Calculated properties

1. MoCo3 (space group Pm-3m): LDA magnetic moment 0.00 μB/atom
2. CuC4N2H4Cl2 (space group #12), at a pressure of 6 GPa: PBEsol+SOC magnetic moment 0.08 μB/atom
3. Mn2RhB2 (space group #65), sheared by +4.5% between the [010] and [001] axes: vdW-DF-cx magnetic moment 1.10 μB/atom
4. Ti3RhMn2 (space group #123): MGGAC magnetic moment 0.09 μB/atom
5. GdGaO3 (space group #167): TASK magnetic moment 1.40 μB/atom
6. Ti2PdAg (space group #225), constrained to the Sc2PdAg lattice: LDA magnetic moment 0.04 μB/atom
7. Cu2SnGeO6 (space group Pmm2): rVV10 (remark: not the ground state) magnetic moment 0.19 μB/atom
8. PtNi3O6 (space group #146), under biaxial strain of +2% in the (0001) plane: LDA+U magnetic moment 0.00 μB/atom
9. TmSc2O4I (space group #123): PBEsol magnetic moment 0.25 μB/atom
10. hexagonal Mn3Ge (space group #194), under biaxial strain of +2.4% in the (0001) plane: r²SCAN+rVV10 magnetic moment 2.73 μB/atom [experimental value: unstrained Mn3Ge (D0_22, I4/mmm): saturation moment per atom 0.23 μB (298 K, composition Mn3.4Ge)]
11. Co3Ga2Ge (space group #65): HSE06 magnetic moment 0.42 μB/atom
12. Rh3Cu2In (space group P4/mmm), on the lattice of Rh3Zn2In: MS-PBEl magnetic moment 0.25 μB/atom
13. Cr2InB (space group #194): LDA magnetic moment 0.00 μB/atom
14. AcCuTeO6 (space group #149), sheared by +1.2% between the [11-20] and [0001] axes: PBEsol+SOC magnetic moment 0.22 μB/atom
15. SrMoF6 (space group #149): rSCAN magnetic moment 0.25 μB/atom
16. Mg2Mn2SeTe3 (space group P-4m2): PBEsol (remark: not the ground state) magnetic moment 1.25 μB/atom
17. VTe2 (space group #164), constrained to the SnTe2 lattice: HSE06 magnetic moment 0.62 μB/atom
18. NbVF6 (space group #139), ε = +1% along [110], all other strain components zero: PBEsol magnetic moment 0.00 μB/atom
19. FeNi2Ag (space group #166): LDA magnetic moment 0.93 μB/atom
20. NiZrF6 (space group #166), constrained to the PdZrF6 lattice: PBEsol magnetic moment 0.25 μB/atom
21. ilmenite-type ZnMnO3: r²SCAN+rVV10 magnetic moment 0.60 μB/atom
22. LaAuMn2 (space group #160): BLYP (remark: not the ground state) magnetic moment 1.82 μB/atom
23. Ni5Au (space group #123): LDA magnetic moment 0.46 μB/atom
24. PdNiF6 (space group #148), sheared by +1.5% between the [0001] and [11-20] axes: r²SCANh magnetic moment 0.25 μB/atom [experimental value: unstrained PdNiF6 (LiSbF6 type, R-3): saturation moment per atom 0.177 μB (4.2 K, magnetization vs 1/H)]